{"formula": "PtIr₂Ti", "sg": "P4/mmm", "case": "193Ir Mössbauer resonance", "xc": "DFT-r2SCAN", "QS(Ir) [mm/s]": 0.91, "electric field gradient Vzz at Ir [×10²¹ V/m²]": 5.50, "ηQ(Ir)": 0.68}
{"formula": "AuRbCl₂", "sg": "R3̄m", "case": "197Au Mössbauer resonance", "xc": "r2SCAN+rVV10", "QS(Au) [mm/s]": -4.21, "electric field gradient Vzz at Au [×10²¹ V/m²]": -39.7, "ηQ(Au)": 0.00}
{"formula": "Bi₂SnAu", "sg": "P4/nmm", "case": "197Au Mössbauer resonance", "xc": "r2SCAN+rVV10", "QS(Au) [mm/s]": -1.36, "electric field gradient Vzz at Au [×10²¹ V/m²]": -12.9, "ηQ(Au)": 0.04}
{"formula": "Ga₄AuAg₄", "sg": "I4/mmm", "case": "197Au Mössbauer resonance", "xc": "DFT-r2SCAN", "QS(Au) [mm/s]": -0.64, "electric field gradient Vzz at Au [×10²¹ V/m²]": -6.07, "ηQ(Au)": 0.00}
{"formula": "SnAuNa₄", "sg": "Fmmm", "case": "197Au Mössbauer resonance", "xc": "DFT-r2SCAN", "QS(Au) [mm/s]": -3.88, "electric field gradient Vzz at Au [×10²¹ V/m²]": -36.5, "ηQ(Au)": 0.13}
{"formula": "Au₂RhCa₈", "sg": "C2/m", "case": "197Au Mössbauer resonance", "xc": "DFT-r2SCAN", "QS(Au) [mm/s]": -0.28, "electric field gradient Vzz at Au [×10²¹ V/m²]": -2.52, "ηQ(Au)": 0.46}
{"formula": "Ir₂TiHfSr", "sg": "I4̄m2", "case": "193Ir Mössbauer resonance", "xc": "DFT-r2SCAN", "QS(Ir) [mm/s]": -4.93, "electric field gradient Vzz at Ir [×10²¹ V/m²]": -31.9, "ηQ(Ir)": 0.08}
{"formula": "SnAuGdTe₃", "sg": "Cmcm", "case": "197Au Mössbauer resonance", "xc": "r2SCAN+rVV10", "QS(Au) [mm/s]": 0.49, "electric field gradient Vzz at Au [×10²¹ V/m²]": 4.47, "ηQ(Au)": 0.51}